First-principles data

Formula & Symmetry & Method & Calculated E$_{gap}$ [eV] \\
\hline
iridium zinc aluminum silicide (Ir$_{12}$Zn$_{7}$Al$_{4}$Si) & P$\bar{3}$m1 & r²SCAN & 0.00 \\
TlSr$_{2}$ScV$_{2}$O$_{10}$ & P$\bar{1}$ & HSE06 & 4.55 \\
LiHg$_{32}$Be$_{6}$MoSe$_{40}$ & P$\bar{4}$ & HSE06 & 0.00 \\
intermetallic K$_{3}$Nb$_{4}$W$_{18}$Bi$_{4}$ & P4/mmm & r2SCAN+rVV10 & 0.00 \\
LiZn2PCl2 & I-4m2 & HSE06 & 2.92 \\
cadmium beryllium sulfide (CdBeS$_{2}$) & P4$_{1}$2$_{1}$2 & HSE06 & 3.57 \\
potassium zinc phosphide (KZnP) & P6$_{3}$/mmc & HSE06 & 1.68 \\
Ba$_{9}$(AsO$_{5}$)(AsO$_{4}$)$_{5}$ & P1 & HSE06 & 5.70 \\
InSbSe & P3m1 & HSE06 & 0.05 \\
lithium cadmium aluminum phosphide (LiCdAlP$_{2}$) & I2$_{1}$2$_{1}$2$_{1}$ & HSE06 & 2.10 \\
SnMoO$_{4}$F$_{2}$ & P$\bar{1}$ & HSE06 & 4.86 \\
cerium bismuth hafnium oxide (CeBiHf$_{10}$O$_{24}$) & P1 & HSE06 & 1.52 \\